Calculated properties

Task: estimate the GGA-PBEsol result for GaAl2N3 [I-4m2] (-3% biaxial strain in the (001) plane) (remark: doubtful).
Answer: hole mass (harmonic mean over directions) 0.580 m_e

Q: What does LMBJ give for MgCdSi2P4 [I-4] (remark: doubtful)?
A: The hole mass (harmonic mean over directions) is 0.445 m_e.

Q: What does DFT-LDA give for KTlInTaSe4 [I222, #23] (remark: doubtful)?
A: The hole mass (harmonic mean over directions) is 0.508 m_e.

Q: What does r²SCAN give for In2Al5As4P3 [R3m, #160]?
A: The hole mass (harmonic mean over directions) is 0.309 m_e.